{"compound": "hexagonal BaSr₂Ag₆", "space_group": "P6/mmm", "system": "Li on the Ag site, 1 in 18", "method": "GGA-PBEsol", "substitution energy E_sub [eV]": 0.19}
{"compound": "monoclinic In₂GaP₂Sb", "space_group": "Cm", "system": "Sn on the In site (next to 3 P and 1 Sb), 1 in 12", "method": "HSE", "remark": "doubtful", "substitution energy E_sub [eV]": 1.39}
{"compound": "MnP-type palladium monosilicide", "space_group": "Pnma", "system": "Ga on the Pd site, 1 in 16", "method": "MACE-MPA-0 (machine-learned potential)", "substitution energy E_sub [eV]": 1.90}
{"compound": "tetragonal Zr₂NbPt₉", "space_group": "P4/mmm", "system": "Zn on the Pt site (site 2 of 4), 1 in 18", "method": "MACE-MPA-0 (machine-learned potential)", "substitution energy E_sub [eV]": 1.09}
{"compound": "cubic Rb₂KRhF₆", "space_group": "Fm3̄m", "system": "Ag on the K site, 1 in 4", "method": "r2SCAN+rVV10+SOC", "substitution energy E_sub [eV]": 3.81}
{"compound": "tetragonal Ca₃Mg₄Sc", "space_group": "P4/mmm", "system": "Ba on the Ca site (next to 5 Ca, 8 Mg and 1 Sc), 1 in 12", "method": "HSE", "remark": "doubtful: it includes the strain energy of another functional's geometry", "substitution energy E_sub [eV]": 0.24}
{"compound": "Pt5NiAs", "space_group": "Pmmm", "system": "Ga substituting for As, 1 in 4", "method": "HSE", "remark": "doubtful: it includes the strain energy of another functional's geometry", "substitution energy E_sub [eV]": -1.02}
{"compound": "MgCdZn2Se4", "space_group": "I-42m", "system": "P substituting for Se, 1 in 16", "method": "GGA-PBEsol", "substitution energy E_sub [eV]": 2.13}